Calculated properties

LaAuAl [Pnma], neutral vacant La site, La-rich | DFT (r2SCAN) | ΔEf without atomic relaxation 3.08 eV
Cs2AgAuCl6 [I4/mmm], neutral vacant Au site, Au-rich | r2SCAN+rVV10 | ΔEf without atomic relaxation 3.00 eV
K3Cd2SbO6 [C2/m], substitutional N impurity at the O site, site 4i at 0.27 0 0.69 | r2SCAN with HSE06 band edges | number of singly occupied orbitals in the +1 charge state 2 | number of singly occupied orbitals in the 0 charge state 1 | number of singly occupied orbitals in the -1 charge state 0.00
wurtz-stannite CZSiS, substitutional P impurity at the Si site | hybrid DFT (HSE06) | donor level (+/0) above Ev 1.62 eV | donor level (+/0) below Ec 1.04 eV | acceptor level (0/-) above Ev 1.69 eV | acceptor level (0/-) below Ec 0.98 eV
Y2Cu2O5 [Pnma] | DFT (r2SCAN) | energy above the convex hull 47 meV/atom | cohesive energy of the solid 5.81 eV per atom | mass density 5.17 g/cm^3
(01-12)-oriented Zr2Ru3Sb2 surface [R3m], Ru termination above 2 Zr and, on the other side, 2 Sb termination above 2 Ru | DFT (r2SCAN) | average surface energy 1.95 J m-2 | tensile surface stress averaged over both faces and all in-plane directions 1.3 N/m
MgCdSi2As4 [I-4], substitutional Sm impurity at the Cd site, in the growth that favours it most | r2SCAN with HSE06 band edges | defect formation energy of the +1 charge state for EF at the valence band edge 1.09 eV | defect formation energy of the 0 charge state for EF at the valence band edge 2.74 eV | defect formation energy of the -1 charge state for EF at the valence band edge 4.57 eV | defect formation energy of the -2 charge state for EF at the valence band edge 6.66 eV | defect formation energy of the -3 charge state for EF at the valence band edge 9.34 eV
(20-1)-oriented Si2Te3S surface [Cm], Te termination above Te and 2 Si, from the bulk band edges | hybrid DFT (HSE06) | conduction band minimum below the vacuum level 4.06 eV